compound, symmetry, system, theory, largest local magnetic moment (spin contribution) [μB], E_strain [meV per atom], shearing stress (τ) [GPa], expt.
rhombohedral BiFeO3, R3c, +3.6% shear strain between [1-100] and [11-20], GGA-PBEsol, 3.516, 2.147, 1.586, "unstrained BiFeO3 (R3c): ordered moment 3.8 μB (for Fe, approximate)"